crystal	symmetry	theory	net magnetization [μ_B/atom]
ordered Hg<sub>0.5</sub>Cd<sub>0.5</sub>Te	F-43m, cubic	r2SCAN+rVV10	0.00